Simulation summary

K3Ge13Si4 in Fd-3m, (100) surface plane
functional: DFT (r2SCAN)
remark: perhaps lowered by a distortion
surface energy γ: 0.47 J m⁻²

Sr7Sn23Sb2O32 in P1, (100) surface
functional: DFT (r2SCAN)
surface energy γ: 0.33 J m⁻²

CaGa2O4 in Pna21, (010) surface plane
functional: DFT (r2SCAN)
surface energy γ: 1.10 J m⁻²

BaSn3 in P63/mmc
functional: DFT (r2SCAN)
ΔEf: -0.48 eV atom⁻¹
expt.: formation enthalpy -194.6 kJ/mol

KNbSi3O9 in P-6c2
functional: DFT (r2SCAN)
ΔEf: -2.95 eV atom⁻¹

LaRu2Si in Cmcm, (010) surface plane
functional: RPBE
RPBE molecular adsorption energy of N2: -0.68 eV

ScTaRu2 in Fm-3m, neutral Ta vacancy, Ta-rich
functional: DFT (r2SCAN)
E_form: 3.82 eV

Y2Bi2Ni2ThO4 in I4/mmm
functional: r²SCAN+rVV10
remark: the magnetic order is undecided
net magnetic moment μ: 0.14 μB per atom